Computed values

Within r²SCAN, La2Ru2Ga2C in C2/m, no. 12 (remark: metallic, and in good metals electrons carry most of the heat) is found to have an electronic thermal conductivity κ_e at room temperature estimated using the Wiedemann-Franz law of 13 W m-1 K-1, a B/G of 2.02, a compressional wave velocity of 4.18 km s⁻¹, a shear wave velocity of 2.28 km s⁻¹, a mean acoustic wave velocity of 2.55 km s⁻¹, a Debye temperature of 279 K and a minimum lattice thermal conductivity of 0.66 W m-1 K-1.
Within r2SCAN+U, CsCr(SO4)2 in P-3, no. 147 is found to have a hull distance of 0.0 meV per atom and a volumetric mass density of 3.48 g/cc.
Within r2SCAN+U shifted to the HSE06 gap, SrCoF4 in Ama2, no. 40 is found to have a long-wavelength limit of the optical refractive index n_∞ of 1.50, a high-frequency dielectric constant of 2.25, a n at 589 nm of 1.51, a birefringence Δn at long wavelengths of 0.018, a birefringence at 589 nm of 0.019 and an Abbe coefficient of 74. Experimentally, SrCoF4 (phase not stated) has a refractive index of 1.496 (at 589 nm, greatest principal value).
CsAg3Se2 in P-3m1, no. 164 was studied in HSE, where its computed smallest direct gap equals 3.05 eV and its computed band gap including spin-orbit coupling equals 2.56 eV.
PdSn4P2 in P2/m, no. 10 was studied in r2SCAN+rVV10, where its CIELAB lightness equals 75, its a* equals -2, its colour coordinate b* equals 5 and its CIELAB chroma C* equals 6.
ZrPdAuIn in F-43m, no. 216 was studied in r²SCAN, where its N(E_F) including spin-orbit coupling equals 0.41 per eV per atom.
VCoRu2 in P4/mmm, no. 123 was studied in r²SCAN, where its R at λ = 450 nm equals 69 %, its R at λ = 550 nm equals 73 %, its R at λ = 633 nm equals 71 % and its R at λ = 650 nm equals 71 %.
Pd5ZnAl2 in Pbam, no. 55 was studied in r²SCAN, where its optical dielectric constant (real part, 633 nm) equals -12 and its imaginary part of the relative permittivity at 633 nm equals 23.